Calculated properties

orthorhombic (Pca2_1) Hf₀.₅Zr₀.₅O₂(001) ferroelectric capacitor with O-terminated RuO₂(100) electrodes at zero bias, 8 cation planes thick, ordered alloy, rutile RuO2 strained to fit the film, abrupt single-domain model, polarization counted from cubic fluorite, with 1 O removed for each outermost cation at its top interface, polarized away from the top interface, at the interface that the polarization points toward | r2SCAN+rVV10 (remark: not checked against measurements; an electrode reconstructed; the film reconstructed here) | areal density of contacts from the film's Zr to the electrode's Ru 7.6 per nm² | shortest length of contacts from the film's Zr to the electrode's Ru 2.91 Å | mean length of contacts from the film's Zr to the electrode's Ru 3.20 Å